First-principles data

[r2SCAN+rVV10] rhombohedral RbNbSe2 (No. 160): calculated minimum direct energy gap = 1.15 eV
[r2SCAN] orthorhombic InAlCl4 (No. 19): STH binding energy = 1.34 eV, single-particle level of the hole polaron measured from the VBM = 3.06 eV
[HSE06] triclinic TlIn2Ga2O6(AsO4) (No. 2): calculated band gap = 2.9 eV
[r2SCAN+rVV10] trigonal Bi2SF4 (No. 164): formation energy from the elements = -1.8 eV/atom
[r2SCAN] monoclinic Sr5Ge2 (No. 15): formation energy from the elements = -0.5 eV/atom
[r2SCAN+rVV10] hexagonal LiBaSb(11-24) surface (No. 194): surface formation energy = 0.7 J/m2
[r2SCAN] tetragonal Ba2Gd2Co6B6Br (No. 129): elongation of the crystal's equilibrium form = 1, percentage of total facet area from the dominant form in the equilibrium morphology = 96 %
[r2SCAN+U] monoclinic TiW2O5(PO4)2 (No. 4), element: O: O vacancy formation energy E_vac at the surface = 2.82 eV